Simulation summary

compound & symmetry & case & method & remark & γ$_{surf}$ [J m⁻²] \\
\hline
La$_6$SbTe$_3$S$_2$(010) surface & C2/m & 13.0 Å film & hybrid DFT (HSE06) & doubtful: it includes the strain energy of another functional's geometry & 0.84 \\
CoLa$_3$(100) surface & Pnma & 3.5 Å film & SOGGA & doubtful: it includes the strain energy of another functional's geometry & 1.14 \\
CuAg$_7$(100) surface & Cmmm & 7.8 Å film & hybrid DFT (HSE06) & doubtful: it includes the strain energy of another functional's geometry & 0.92 \\
RaF2 & Fm-3m & (111) surface, 11.0 Å film & PET-MAD-S 1.6+D3(BJ) (machine-learned potential) & - & 0.45 \\